crystal & system & method & result \\
\hline
bare α-Al2O3(0001) & O atom (bonded to C, and to Al of the surface) of intact adsorbed COS, coverage 0.73 per nm² & r2SCAN+rVV10 & d_O-C 1.24 Å; bond length between adsorbate O and surface Al 1.95 Å; height relative to the topmost heavy atom of the surface before adsorption 1.8 Å \\
adsorbate-free Cu(111) & O atom (bonded to C and Ti, and to Cu of the surface; one of 2 alike) of intact adsorbed Ti(OMe)4, coverage 1.14 × 10¹⁴ cm⁻² & r2SCAN+rVV10 & d_O-C 1.42 Å; d_O-Ti 1.86 Å; bond length between adsorbate O and surface Cu 2.11 Å; height relative to the topmost heavy atom of the surface before adsorption 2.2 Å \\